First-principles data

Ga4Sb3P [P-43m, cubic]; PET-MAD-S 1.6 (machine-learned potential); enthalpy of mixing ΔH_mix from the F-43m end members GaP and GaSb 51.67 meV/atom